Compound, Symmetry, System, Theory, Result
TlCa₂MnO₅, "Ima2, orthorhombic", -, r2SCAN+U, largest atomic moment 3.08 μB; magnetisation 0.00 T; lead of parallel spins over the best other order -89.5 meV per magnetic atom
Cu2Ni(CN)3, Cmc21, -, r2SCAN meta-GGA, volume 11.6 Å³/atom
Pd2ClF3, Pmn21, -, r2SCAN meta-GGA, largest atomic moment 1.34 μB; magnetisation 0.00 T
RbNa₂BN₂, "I4/mmm, tetragonal", -, r2SCAN meta-GGA, density 3.00 g/cm³; energy above competing phases -48 meV/atom; cohesive energy 3.76 eV/atom
LiBiTe₂, "R3̄m, rhombohedral", -, evGW0 from r2SCAN, least direct gap by evGW0 1.66 eV
VCl₄, "P2/c, monoclinic", -, r2SCAN+rVV10, formation energy -1.46 eV/atom
Li₂Rh₃In₂, "R3̄m, rhombohedral", -, r2SCAN+rVV10, volume 15.1 Å³/atom
ThPa₃Sb₅, "P6₃/mcm, hexagonal", -, r2SCAN+rVV10, largest atomic moment 1.17 μB; magnetisation 0.22 T; size of the spin polarisation at Fermi level 90 %; lead of parallel spins over the best other order 23 meV per magnetic atom
Cs2KFe2S4, C2/m, -, r2SCAN meta-GGA, magnetic moment 0.00 μB/atom
Fe₃As₂P₄, "Pnnm, orthorhombic", compare: mixture, GGA-PBEsol, volume in PBEsol 13.07 Å³ per atom; formation energy in PBEsol -0.545 eV per atom
Li₄Cu₂Se₃, "Immm, orthorhombic", -, r2SCANh, formation energy -1.01 eV/atom
LiMgVF₇, "C2, monoclinic", -, r2SCAN+U, density 3.26 g/cm³; energy above competing phases 20 meV/atom
LiSrBi, "Pnma, orthorhombic", -, HSE06 hybrid DFT, formation energy -0.97 eV/atom
FeNi3Al2Si2, P1, -, r2SCAN meta-GGA, volume 11.4 Å³/atom
Eu2AgAuSb2, P-6m2, -, r2SCAN meta-GGA, volume 27.0 Å³/atom
NaLi₂GaP₂, "I4̄2d, tetragonal", -, HSEsol, theoretical least direct gap 2.15 eV; density 2.62 g/cm³; energy above competing phases 78 meV/atom